Computed values

Compound & Symmetry & System & Method & Result \\
\hline
In3GaSe3S & Cm & +1.5% uniaxial strain along [001], other dimensions held & DFT (LDA) & strain energy 1.477 meV/atom; σ (uniaxial, tension positive) 1.180 GPa \\
ordered Ga0.4Al0.6N & R3m & -3.6% biaxial strain in the (0001) plane, other dimensions held & PET-OMAD-S (machine-learned potential) & strain energy 45.69 meV/atom; average in-plane stress (σ_xx + σ_yy)/2 (tensile > 0) -20.26 GPa \\
BaZnO2 & P3_121 & -3.6% uniaxial strain along [0001] & r2SCAN+SOC & strain energy 6.352 meV/atom; σ (uniaxial, tension positive) -3.364 GPa \\
V2Sn & I4/mmm & +2% biaxial strain in the (100) plane, other dimensions held & PET-OMat-S (machine-learned potential) & strain energy 11.70 meV/atom; average in-plane stress (σ_xx + σ_yy)/2 (tensile > 0) 5.626 GPa \\